DFT (PBEsol) run on hexagonal molybdenum(IV) telluride, substitutional Mn impurity at the Mo site (Mn_Mo), 1 in every 8 substituted finished: net spin moment of the cell = 1 μB, largest spin moment on one atom = 2.663 μB
TASK run on calcite-type ytterbium orthoborate, neutral Yb vacancy defect (Vac_Yb), 40-atom supercell (remark: 4f levels left out; 4f moments left out) finished: net spin moment of the cell = 2.985 μB, largest spin moment on one atom = 0.319 μB
r2SCAN+rVV10 run on titanite-type CaGe2O5 (C2/c), substitutional Cr impurity at the Ca site (Cr_Ca), 1 in every 4 substituted finished: net spin moment of the cell = 4 μB, largest spin moment on one atom = 3.302 μB
DFT (PBEsol) run on SnGeSi10 (Pmm2), substitutional In impurity at the Sn site (In_Sn), 1 in every 4 substituted (remark: doubtful) finished: net spin moment of the cell = 0.219 μB, largest spin moment on one atom = 0.022 μB
DFT-LDA run on γ-gallium(II) selenide, substitutional Cr impurity at the Ga site (Cr_Ga) (site 1 of 2), 1 in every 14 substituted finished: net spin moment of the cell = 3 μB, largest spin moment on one atom = 2.777 μB
rMGGAC run on fergusonite yttrium orthotantalate (C2/c), substitutional Na impurity at the Y site (Na_Y), 1 in every 4 substituted finished: net spin moment of the cell = 2.004 μB, largest spin moment on one atom = 0.446 μB
optB86b-vdW run on K3Ta2NbO9 (Cmmm), neutral Ta vacancy defect (Vac_Ta), 30-atom supercell finished: net spin moment of the cell = 4.999 μB, largest spin moment on one atom = 0.832 μB
r2SCAN+rVV10 run on zinc telluride (P6422), substitutional Ga impurity at the Zn site (Ga_Zn), 1 in every 12 substituted (remark: doubtful) finished: net spin moment of the cell = 0.333 μB, largest spin moment on one atom = 0.066 μB
HSEsol run on CoZnO2 (Pc), neutral Zn-on-Co antisite (Zn_Co), 32-atom supercell finished: net spin moment of the cell = 3 μB, largest spin moment on one atom = 2.452 μB
DFT (r2SCAN) run on InYAl2N4 (P3m1), neutral In interstitial, under +3% of biaxial strain in the (0001) plane (on the ordered crystal's own axes), 32-atom cell (remark: doubtful: the moment doesn't fit the electron count, so bands are partly filled on this k-mesh) finished: net spin moment of the cell = 0.778 μB, largest spin moment on one atom = 0.084 μB
BEEF-vdW run on LuScS2Br2, neutral Lu vacancy defect (Vac_Lu) in a sheet, 36-atom supercell (remark: doubtful: the moment doesn't fit the electron count, so bands are partly filled on this k-mesh) finished: net spin moment of the cell = 2.001 μB, largest spin moment on one atom = 0.410 μB
r2SCAN+D3(BJ) run on geikielite (magnesium metatitanate) (R-3), substitutional In impurity at the Ti site (In_Ti), 1 in every 8 substituted finished: net spin moment of the cell = 1 μB, largest spin moment on one atom = 0.161 μB
rMS-RPBEl run on In5GaP2Sb4 (Pmm2), substitutional Mg impurity at the In site (Mg_In) (site 4 of 5), 1 in every 10 substituted (remark: doubtful) finished: net spin moment of the cell = 0.112 μB, largest spin moment on one atom = 0.019 μB
DFT (r2SCAN) run on SrInP (P3m1), neutral P vacancy defect (Vac_P), 27-atom supercell (remark: doubtful) finished: net spin moment of the cell = 0.250 μB, largest spin moment on one atom = 0.012 μB
DFT (PBEsol) run on VPd3 (Pm-3m), substitutional Mo impurity at the vanadium site (Mo_V), x_Mo = 11.1% finished: net spin moment of the cell = 11.65 μB, largest spin moment on one atom = 1.448 μB
r2SCAN+D3(BJ)-ATM run on In5Ga2P3As4 (Cm), neutral In vacancy defect (Vac_In) (site 3 of 5), 42-atom supercell (remark: doubtful: the moment doesn't fit the electron count, so bands are partly filled on this k-mesh) finished: net spin moment of the cell = 0.556 μB, largest spin moment on one atom = 0.182 μB